Hf (space group P63/mmc), dissolved Al | RPBE on r2SCAN geometries (remark: the same calculation in r2SCAN missed its lab check on differences between solutes) | activation energy for vacancy-mediated diffusion at equilibrium, referenced to the most stable site: 3.24 eV
amorphous HfO2 with 6.7 F per nm², ligand transfer F* + Zn(CH3)2 → CH3* + ZnF(CH3), which hands CH3 to a top Hf atom (originally bonded to 5 F and 1 O), 1.19 nm² cell | HSE06-D3(BJ)//r2SCAN+rVV10 (remark: not checked against measurements; one patch of a glass that a learned potential made; the surface is metastable, as it has a lower form) | E_ads before reaction (negative = bound): -1.04 eV | overall reaction energy, separated reactants to separated products: 1.13 eV | reaction energy from the separated reactants to the adsorbed products, before desorption: 0.03 eV | product desorption energy: 1.10 eV
hydroxylated α-quartz SiO2(0001) surface with a geminal silanol density of 9.7 OH/nm², etch step (*O)2Si(OH)2 + HBr(g) → (*O)2SiBr(OH) + H2O(g) (HBr replacing OH), surface unit cell of 1.44 nm² | rev-vdW-DF2//r2SCAN+rVV10 (remark: r2SCAN+rVV10 missed its lab check on barriers) | E(TS) − E(adsorbed state): 0.99 eV | saddle-point energy relative to the separated reactants: 0.78 eV | reverse barrier height referenced to the adsorbed products: 0.40 eV | overall barrier including desorption (largest rise from any state to a later one): 0.99 eV
otherwise clean Si(001)-2×1, with one As atom just under the site, reaction H* + H* → H2(g) (recombinative desorption) at neighbouring atoms of two dimers in one row (Si-H and Si-H), 2.36 nm² cell | rev-vdW-DF2//r2SCAN+rVV10 (remark: not checked against measurements; a bare dimer is flat rather than buckled in some state; includes a rearrangement after desorption) | desorption energy of the gaseous product: -0.53 eV
aqueous Si-Si hydrolysis in SiGe modeled as the SiH2(OH)-Si(GeH3)3 cluster, direct pathway with no adduct intermediate, in pure water, 3 extra water molecules treated explicitly | ωB97M-V/SMD//B3LYP-D4 (remark: this method missed its lab check) | maximum Gibbs energy rise from the reactants or any minimum to a later transition state at 25 °C: 89.2 kJ/mol | log10(k_Eyring/s⁻¹) per bond at 25 °C in pure water: -2.8
Si(OEt)4 adsorbed on bare Rh(111), intact molecule, surface coverage 1.01 nm^-2 | r2SCAN+rVV10 (remark: this method missed its lab check) | adsorbate binding energy E_b (more negative = stronger binding): -1.88 eV
bare Ru(0001), tricarbonyl(2,3-dimethylbutadiene)ruthenium adsorbed on a full inhibitor layer of (dimethylamino)trimethylsilane (bound by SiMe3(NMe2) → SiC5H14N* + ½ H2; 1.9 per nm²), less one molecule per cell,, 1.57 nm² cell | r2SCAN+rVV10 (remark: not checked against measurements) | adsorption energy for molecular (undissociated) adsorption, negative if favourable: -4.21 eV
gaseous B(vinyl)2⁻, triplet, anion of: divinylboron | ωB97M-V//ωB97X-D3(BJ) (remark: the singlet is spin-contaminated, so the true gap is probably about twice this) | singlet–triplet splitting ΔE_ST (singlet minus triplet, no ZPE): 0.11 eV